BaMn₄O₈ [I4/m, #87] by r²SCAN → G-modulus 62 GPa, modulus of elasticity 167 GPa